- rock-salt zirconium(II) oxide (space group Fm-3m): r2SCAN N(E) within ~0.2 eV of EF 0.488 states/eV per atom